Computed values

compound & symmetry & system & theory & result \\
\hline
GeC & P-4m2 & - & r2SCAN & cell volume per atom 12 Å³ per atom \\
C4H5NO3 & P212121 & at 1 GPa & r2SCANh & calculated smallest direct gap 5.503 eV \\
cubic FeNi & No. 221 & - & SevenNet-l3i5 (machine-learned potential) & E$_{f}$ -0.1 eV/atom \\
KAgO2 & Pmmm & - & PBEsol & cell volume per atom 16 Å³ per atom \\